Computed values

1. KTlAu$_2$I$_4$ in #23: HSE ΔH$_f$ -0.7 eV per atom
2. ThPb in #141: PET-OMat-S (machine-learned potential) ΔH$_f$ -0.2 eV per atom
3. Sc$_3$Te$_4$ in #12: rMS-RPBEl (remark: doubtful: it includes the strain energy of another functional's geometry) ΔH$_f$ -1.3 eV per atom
4. SnSiO3 in P2/c: GGA-PBEsol ΔH$_f$ -2.2 eV per atom
5. CoAu$_3$In$_2$ in #8: GGA-PBEsol ΔH$_f$ 0.0 eV per atom
6. Zn$_3$Al$_2$O$_6$ in #160: LDA (remark: doubtful: it includes the strain energy of another functional's geometry) ΔH$_f$ -2.4 eV per atom
7. U$_2$Nb in #139: r2SCAN+SOC (remark: doubtful: it includes the strain energy of another functional's geometry) ΔH$_f$ 0.1 eV per atom
8. Ag$_2$Al$_2$GeO$_6$ in #12: r²SCAN (remark: doubtful: it includes the strain energy of another functional's geometry) ΔH$_f$ -2.0 eV per atom
9. Sn$_2$Pt$_3$S$_5$Se$_5$ in #156: LDA (remark: doubtful: it includes the strain energy of another functional's geometry) ΔH$_f$ -0.4 eV per atom
10. Ta$_2$Al$_2$O$_2$BrCl$_7$ in #1: rev-vdW-DF2 ΔH$_f$ -1.6 eV per atom
11. zinc polonide in #216: GGA-PBEsol ΔH$_f$ -0.2 eV per atom
12. δ-U$_2$Ti: optB88-vdW (remark: doubtful: it includes the strain energy of another functional's geometry) ΔH$_f$ -0.1 eV per atom
13. Bi4SeSTe4 in C2/m, C2/m order with 67% unlike pairs: LDA (remark: doubtful: it includes the strain energy of another functional's geometry) ΔH$_f$ -0.3 eV per atom
14. Ti$_2$CoMg in #216: HSE (remark: doubtful: it includes the strain energy of another functional's geometry) ΔH$_f$ 0.1 eV per atom
15. TeAsI in #12: r2SCAN+D3(BJ) ΔH$_f$ -0.2 eV per atom
16. MnIr$_2$Ga$_4$ in #166: GGA-PBEsol ΔH$_f$ -0.4 eV per atom
17. Fe$_6$N in #162: OFR2 (remark: doubtful: it includes the strain energy of another functional's geometry) ΔH$_f$ 0.0 eV per atom
18. YScCu2Te4 in P2/m: N12 ΔH$_f$ -0.7 eV per atom
19. Hf2OsIn in P4/mmm: SCAN (remark: doubtful: it includes the strain energy of another functional's geometry) ΔH$_f$ -0.5 eV per atom
20. VRhAuZn in #119: LDA (remark: doubtful: it includes the strain energy of another functional's geometry) ΔH$_f$ -0.2 eV per atom
21. scandium aluminate in #11: r2SCAN+D3(BJ) ΔH$_f$ -3.6 eV per atom
22. MgHfZnCd in #8: r²SCAN ΔH$_f$ -0.1 eV per atom
23. CoPtNi$_3$Al$_3$ in #38: r²SCAN ΔH$_f$ -0.5 eV per atom
24. YCrNi$_4$ in #216: PET-OMat-S (machine-learned potential) ΔH$_f$ -0.2 eV per atom